yttrium silver telluride (Y2Ag2Te) (#38)
functional: DFT-PBEsol
electronic density of states near the Fermi level (within about 0.4 eV): 0.866 states/eV per atom

BiTlSTe (#160)
functional: DFT (LDA)
average volume per atom: 29.1 Å3/atom

intermetallic Zr2ZnIn (#47)
functional: HISS
calculated energy band gap: 0.00 eV

intermetallic NiAuIn2 (#160), same cell size and shape as NiAuAg2
functional: HISS
remark: doubtful
electronic density of states near the Fermi level (within about 0.2 eV): 0.273 states/eV per atom
Fermi-surface average of v_F: 9.705 10⁵ m/s

TaNbMoAl (P4mm)
functional: MACE-MPA-0 (machine-learned potential)
remark: without LO-TO splitting
maximum zone-center phonon frequency (no LO-TO splitting): 274 cm⁻¹

Al5P3Sb2 (#160)
functional: DFT-PBEsol
Hill shear modulus: 36.86 GPa
Hill-averaged Young's modulus: 93.91 GPa
elastic constant C11: 124.1 GPa
elastic constant C12: 43.11 GPa
elastic constant C13: 37.44 GPa

Ti2VSi3 (Amm2), at 8 GPa
functional: DFT-HSE06
average volume per atom: 13.2 Å3/atom

Mg2SeTe (#166)
functional: DFT-PBEsol
lowest zone-centre optic mode frequency (negative when imaginary): 78.71 cm⁻¹
average high-frequency dielectric constant: 7.940
directionally averaged lattice thermal conductivity κ_L at 300 K: 2.843 W/(m K)
κ_L (⊥ c, 300 K): 2.757 W/(m K)
lattice thermal conductivity κ_L along c at 300 K: 3.016 W/(m K)
lattice thermal conductivity (κ_xx + κ_yy + κ_zz)/3 at 300 K with one isotope per element: 2.880 W/(m K)

FeIrNi (I4mm)
functional: PBEsol+SOC
net magnetic moment μ: 0.90 μ_B/atom

intermetallic Sr2Ag2Al (#71)
functional: DFT-PBEsol
electronic density of states near the Fermi level (within about 0.2 eV): 0.572 states/eV per atom
Hill shear modulus: 19.84 GPa
Hill-averaged Young's modulus: 51.68 GPa
VRH Poisson's ratio: 0.303
longitudinal sound velocity v_l (polycrystalline): 3.638 km/s
transverse wave speed c_T in a polycrystalline solid: 1.935 km/s

barium beryllium arsenide (BaBe2As2) (#139)
functional: DFT-PBEsol
average volume per atom: 19.2 Å3/atom

CsRbSc2O4 (P-6m2)
functional: AM05
calculated direct band gap: 3.135 eV

intermetallic Y2ScGa6 (#191)
functional: PET-OMAD-S (machine-learned potential)
average volume per atom: 19.4 Å3/atom

MoMgSrCaO6 (#216)
functional: DFT-r2SCAN
remark: doubtful
hole conductivity effective mass (directional harmonic mean): 1.338 m_0

intermetallic LaAuMn2 (#160)
functional: PBEsol+SOC
remark: not the ground state
calculated energy band gap: 0.00 eV

intermetallic TaPt5 (#12), (001) in-plane biaxial strain of -3%
functional: DFT-r2SCAN
lowest zone-centre optic mode frequency (negative when imaginary): 102.9 cm⁻¹